Simulation summary

Task: estimate the transition-state theory on HSE06-D3(BJ)//r2SCAN+rVV10 result for the reaction C4H12NOSi* + H2O → C4H13NOSi + OH* at a full inhibitor layer of bis(dimethylamino)dimethylsilane (bound by SiMe2(NMe2)2 + H* → SiC4H12N* + C2H7N; 1.4 per nm²) on Cu2O(100) with 5.6 bridging OH per nm² (a model of copper's native oxide) (1.43 nm² cell, gas at 10 Pa) (remark: r2SCAN+rVV10 missed its lab check on layers' densities and losses; the saddle may be that of another motion).
Answer: base-10 logarithm of the per-site net rate in s⁻¹ at 150 °C, assuming no competing reactions -14.9, base-10 logarithm of the per-site net rate in s⁻¹ at 250 °C, assuming no competing reactions -11.7, base-10 logarithm of the per-site net rate in s⁻¹ at 350 °C, assuming no competing reactions -9.5 and base-10 logarithm of the per-site net rate in s⁻¹ at 450 °C, assuming no competing reactions -7.9

Q: What does ωB97M-V//r2SCAN+rVV10 give for the reaction H2(g) + Cl* → H* + HCl(g) (exchange with a surface group; the two bonds swap partners) at a surface Si atom that is rebonded to a step on Cl-covered Si(001)-2×1 with rebonded SB steps (4.73 nm² cell) (remark: not checked against measurements; includes a rearrangement after desorption)?
A: The desorption energy of the gas-phase product is -0.01 eV.

Task: estimate the r2SCAN+rVV10 result for the reaction Mo(CO)6 → Mo(CO)5* + CO at a full inhibitor layer of butyltrihydroxysilane (bound by Si(nBu)(OH)3 + H* → SiC4H11O2* + H2O; 2.8 per nm²) on amorphous SiO2 with 4.1 OH per nm² (1.45 nm² cell) (remark: not checked against measurements; one patch of a glass that a learned potential made; the slab has a lower form).
Answer: ΔE_rxn (separated reactants → adsorbed products) 1.15 eV and overall reaction energy, separated reactants to separated products 1.50 eV

Task: estimate the r2SCAN + transition-state theory with a kT/h prefactor result for a Si dangling bond (backed by three O) near the interface of SiO2 on the polar faces of 4H-SiC (4.6 Å into the amorphous SiO2 from interface 1, the Si face, (0001), of 4H-SiC against SiO2, total charge 0, reaction: Si-H + H2O → Si-OH + H2) (remark: one path at one site in one model; not checked against measurements).
Answer: decadic logarithm of the forward rate constant in 1/s, corrected for zero-point energy, at 125 °C -8.0, decadic logarithm of the forward rate constant in 1/s, corrected for zero-point energy, at 400 °C 0.8, base-10 logarithm of the reverse rate constant (s⁻¹) including zero-point energy at 125 °C -20.3 and base-10 logarithm of the reverse rate constant (s⁻¹) including zero-point energy at 400 °C -6.5

Q: What does DD-PBE0 give for an interstitial O2 molecule in amorphous In-Zn oxide (In:Zn = 5:1) (at a site beside a void where it rests at charge 0 as a triplet O2 molecule, with O bonded to In at 2.37 Å, In at 2.44 Å, and O bonded to no metal, Fermi level at the conduction band minimum, against O2 gas) (remark: a learned potential made the glass; not checked against measurements, and a related check on crystals missed; without dispersion; one site in one model)?
A: The formation energy of the defect in the 0 charge state is 1.17 eV and the formation energy of the defect in the -2 charge state is 0.54 eV.

Task: estimate the RPBE//r2SCAN+rVV10 result for the ligand transfer F* + Si(CH3)4 → CH3* + SiF(CH3)3, which hands CH3 to a top In atom (originally bonded to 6 F) on InF3(01-12) slab (cell area 1.17 nm²) (remark: not checked against measurements).
Answer: E_ads before reaction (negative = bound) 0.29 eV, overall reaction energy, separated reactants to separated products -0.17 eV, E(adsorbed products) − E(separated reactants) -0.21 eV and desorption energy of the volatile product 0.04 eV

Task: estimate the optB88-vdW//rev-vdW-DF2 result for the reaction Ir(acac)(CO)2* → Ir(CH3C(O)CC(CH3)O)(CO)2* + H* on Ir(111) (acac: acetylacetonate) (remark: this method puts whole depositions too far uphill).
Answer: energy change of the surface reaction, each species adsorbed on its own -0.03 eV

Q: What does LAK on r2SCAN geometries give for an O atom (bonded to 1 Ga and 2 Zn at 1.81 to 2.01 Å) in amorphous Ga-Zn-O with Ga:Zn = 2:1 (no defects, quench #2) (remark: such values missed their lab check; a learned potential made the glass)?
A: The nuclear quadrupole coupling constant C_Q of ¹⁷O is 3.10 MHz.

Task: estimate the RPBE-D3//r2SCAN+rVV10 result for SiH3(NMe2) adsorbed on bare β-Ga2O3(010) (associative (non-dissociative) adsorption at 0.73 nm⁻²) (remark: not checked against measurements; the surface is metastable, as it has a lower form; at best metastable, as a reacted form is lower in r2SCAN+rVV10).
Answer: Ead (negative values indicate attraction to the surface) -1.94 eV

Task: estimate the r2SCAN + T-matrix and Boltzmann transport result for a vanadium atom occupying a Ga lattice site in zincblende gallium monophosphide (F-43m, #216) (neutral defect with 2 unpaired electrons, concentration 1 × 10²⁰ cm⁻³, T = 300 K, RTA) (remark: this method missed its lab check; leaves out scattering by the defect's spin or reorientation).
Answer: frequency up to which the spectral thermal conductivity integrates to 50% of κ_lat 1.9 THz and phonon mean free path Λ corresponding to a normalized cumulative thermal conductivity of 50% 570 nm

Task: estimate the LAK with a full core hole on r2SCAN geometries result for an O atom (of a hydroxyl; neighbours Zn at 2.08 Å (which has 4 O), In at 2.17 Å (5 O), In at 2.31 Å (5 O); H at 1.009 Å; 1.01 Å from the defect) at interstitial H (charge +1; as a hydroxyl; nearest metals Zn at 2.4 Å, In at 2.5 Å, In at 2.6 Å, In at 2.7 Å and In at 2.7 Å) in amorphous In-Ga-Zn oxide (In:Ga:Zn = 4:1:1) (remark: such values missed their lab check; a learned potential made the glass).
Answer: chemical shift of the O K absorption edge onset vs. the same atom with the defect absent 1.41 eV and O K-edge absorption centroid shift relative to the same atom without the defect 1.36 eV

Q: What does B2GP-PLYP-D3(BJ)//ωB97X-D3(BJ) give for the gas-phase dissociative electron attachment e⁻ + AlCl(OtBu) → AlCl + OtBu⁻ (remark: not checked against measurements)?
A: The 0 K thermochemical threshold energy is 1.18 eV.

Task: estimate the r2SCAN on r2SCAN+rVV10 geometries result for a surface Al atom (bonded to 5 O and F; 3.2 Å below the surface's top heavy atom; one of 10 alike) of fluorinated α-Al2O3(1-102), with 8.2 terminal F and 8.2 bridging F per nm² (remark: the surface is metastable, as it has a lower form).
Answer: atoms-in-molecules (AIM) charge on Al in the ground state 2.52 e and QTAIM charge of Al in the presence of the core hole, including the hole's charge 2.98 e

Q: What does r²SCAN give for a Ga atom (neighbours O at 1.79, 1.89 and 1.96 Å; H at 1.61 Å; nearest metal Zn at 2.68 Å; 1.61 Å from the defect) at interstitial H (charge -1; as H on metal; nearest metals Ga at 1.6 Å, Zn at 1.7 Å, In at 2.9 Å, Zn at 3.0 Å and Zn at 3.5 Å) in InGaZnO4 in the amorphous phase (remark: not checked against measurements; a learned potential made the glass; usually not the lowest form at this charge; includes a lasting rearrangement of the glass; without the cell's charged background, about 0.2 eV higher per unit of positive charge; with the core hole its sign may differ)?
A: The Ga 1s binding energy shift in the initial-state approximation, relative to the Ga mean in the pristine film is 0.68 eV and the ΔEB(Ga 1s, initial state) with respect to the same site in the defect-free cell is 0.61 eV.

Task: estimate the rev-vdW-DF2 result for N2H4 adsorbed on the N/Ti-terminated TiN(100) surface.
Answer: ΔE_ZPE upon adsorption 0.08 eV, sum of net atomic Bader charges over the adsorbate 0.00 e, work function change upon adsorption at one adsorbate per 1.07 nm² -0.83 eV and highest harmonic vibrational frequency of the adsorbate 3384 cm^-1

Task: estimate the r2SCAN+rVV10 result for wurtzite AlN carrying Si on the cation sublattice at 2.08% site occupancy and C on the anion sublattice at 2.08% site occupancy (stress-free, Al47SiCN47 SQS supercell, one configuration) (remark: the same calculation in HSE06 missed its lab check).
Answer: calculated band gap (counting any defect levels) 4.42 eV

Q: What does r2SCAN+rVV10//rev-vdW-DF2 give for ScHCl2* dissociation to ScCl2* + H* on the Al3Sc(111) surface exposing both Al and Sc (remark: this method puts whole depositions too far uphill)?
A: The energy change of the surface reaction, each species adsorbed on its own is -0.15 eV.

Task: estimate the ωB97M-V without VV10//ωB97X-D3(BJ) result for gaseous Ga(O2CH)2 (name: bis(formato)gallium).
Answer: magnitude of the dipole moment 0.40 D

Task: estimate the PBEsol + Landauer transport result for the Σ37 (610)[001] symmetric tilt grain boundary in fcc Al (remark: the same calculation in r2SCAN missed its lab check).
Answer: specific resistance 0.253 fΩ m², average electron reflection coefficient 28.0 % and Landauer conductance per unit area 1.105 ×10¹⁵ S/m²

Q: What does r²SCAN give for the Au adatom on Al-terminated fluorite AuAl2(111) (ideal surface with the energetically preferred termination) (remark: not checked against measurements; this ideal face wouldn't be stable in equilibrium)?
A: The E_f^eff at 300 °C (relative to stoichiometric bulk) is 0.27 eV.

Q: What does r²SCAN give for P on Si's site next to a vacancy of O in HfSiO4 (I41/amd) (in its lowest form at each charge) (remark: not checked against measurements)?
A: The V_rel (q = +1, EF = VBM) is -3.9 Å^3, the relaxation volume in charge state +1 with the Fermi level at the conduction band minimum is 0.1 Å^3, the formation energy shift per percent of tensile biaxial (001) strain, q = +1, at EF = EV is 32 meV/%, the lowest slope of formation energy vs. tensile strain among defect orientations, uniaxial stress along [100], charge +1, Fermi level at the valence band maximum is 5 meV/% and the upper limit over orientations of the formation energy vs. tensile strain slope, uniaxial stress along [100], charge +1, Fermi energy at the valence band edge is 26 meV/%.

Task: estimate the rev-vdW-DF2 result for NH3 adsorbed on bare C54-TiSi2(001) (coverage 0.64 per nm², intact) (remark: not checked against measurements; the thin slab distorts; the surface is metastable, as it has a lower form).
Answer: Ead (negative values indicate attraction to the surface) -1.28 eV

Task: estimate the rev-vdW-DF2 result for the reaction star-C4* → CCC* + C* on Ni/Si-terminated NiSi(111) (star-C4: three bare carbon atoms around a fourth) (remark: this method missed its lab check; the surface itself rearranges).
Answer: intrinsic activation energy of the surface step, from the adsorbed reactant 1.32 eV

Task: estimate the r2SCAN+rVV10//rev-vdW-DF2 result for adsorbed SiCl4 on silicon-terminated MoSi2(10-11) (hexagonal polymorph) (remark: the same calculation in rev-vdW-DF2 missed its lab check on binding energies).
Answer: free energy of adsorption with harmonic vibrational contributions at 200 °C and 10 Pa 0.74 eV, free energy of adsorption with harmonic vibrational contributions at 300 °C and 10 Pa 0.97 eV and free energy of adsorption with harmonic vibrational contributions at 400 °C and 10 Pa 1.20 eV

Task: estimate the PBEsol result for monoclinic P21/c ZrO2 doped with 6.25% Ti on the cation sites (epitaxial constraint: polar phase (001), biaxial strain +3%, orientation of lowest energy for this phase, 1 SQS, Zr30Ti2O64) (remark: not checked against measurements).
Answer: energy difference from the polar Pca2_1 film, E − E_film(Pca2_1) -106.9 meV per formula unit

Q: What does B2GP-PLYP-D3(BJ)//ωB97X-D3(BJ) give for gaseous RuMe2 (name: dimethylruthenium) (remark: not checked against measurements)?
A: The ionisation energy (vertical) is 7.45 eV and the IP_ad is 7.31 eV.

Q: What does LC-ωPBE-D3(BJ)/SMD//B3LYP-D4 give for the aqueous cleavage of the Ge-O bond of GeH(GeH3)2-OH (a cluster model of germanium) by H2O2 (keeping its O-O bond) (3 additional explicit water molecules, 1 M etchant, associative mechanism) (remark: this method missed its lab check; the change with temperature is unreliable)?
A: The base-10 logarithm of the per-bond Eyring rate in s⁻¹ at 80 °C and an etchant concentration of 1 mol L⁻¹ is -3.5.

Q: What does r2SCAN+rVV10 give for the reaction Si-H + H2O → Si-OH + H2 of one molecule with one Si-H bond in hydrogenated amorphous silicon, with 10% H (modelled as H12Si108) (at one 1.49 Å bond picked as typical, with the attacked Si bonded to H at 1.49, H at 1.49, Si at 2.34 and Si at 2.36 Å, and the leaving H to 1 Si, in the product) (remark: a learned potential made the glass)?
A: The Si–O_mol distance at the attacked Si is 1.66 Å.

Task: estimate the HSE06 on r2SCAN geometries result for an O atom (bonded to 4 In; 2.53 Å from the defect) at an O vacancy (charge 0; the missing O was bonded to 4 In; nearest metals In at 2.0 Å, In at 2.0 Å, In at 2.4 Å, In at 2.7 Å and In at 4.0 Å) in amorphous In2O3 (remark: such values missed their lab check; a learned potential made the glass; it may ionize in a larger cell).
Answer: nuclear quadrupole coupling constant C_Q of ¹⁷O -1.23 MHz

Task: estimate the transition-state theory on optB88-vdW//r2SCAN+rVV10 result for tricarbonyl(2,3-dimethylbutadiene)ruthenium adsorbed on a full inhibitor layer of butanal (bound by butanal → C4H7O* + ½ H2; 3.8 per nm²), less one molecule per cell, on clean (0001) facet of Ru (supercell area of 1.57 nm²) (remark: not checked against measurements; it binds more strongly between the inhibitors; with estimated vibrations).
Answer: log10 of the molecular desorption rate constant in s⁻¹ at 150 °C 11.8

Q: What does LC-ωPBE-D3(BJ)/SMD//B3LYP-D4 give for the aqueous cleavage of the Si-O bond of Si(OH)3-OGe(OH)3 (a cluster model of SiGe's oxide) by water (helped by H3PO4) (3 additional explicit water molecules, 1 M etchant, associative mechanism) (remark: this method missed its lab check; in ωB97M-V/SMD it lies below a neighboring minimum, so is no barrier from that side)?
A: The ΔG of TS1 for Si-O bond formation at 25 °C with respect to the separate reactants is 63.4 kJ mol⁻¹.

Task: estimate the r²SCAN result for an O atom (bonded to 2 Ga and 1 Zn; to 2 Ga and 2 Zn without the defect; 2.81 Å from the defect) at an O vacancy holding two H (charge 0; as two H on metals; the missing O was bonded to 1 Ga and 3 Zn; nearest metals Zn at 1.6 Å, Ga at 1.9 Å, Zn at 1.9 Å, Zn at 3.0 Å and Zn at 3.2 Å) in amorphous Ga-Zn oxide (Ga:Zn = 1:2) (remark: not checked against measurements; a learned potential made the glass; with the core hole its sign may differ).
Answer: O 1s binding energy shift in the initial-state approximation, relative to the O mean in the pristine film 0.21 eV and ΔEB(O 1s, initial state) with respect to the same site in the defect-free cell -0.43 eV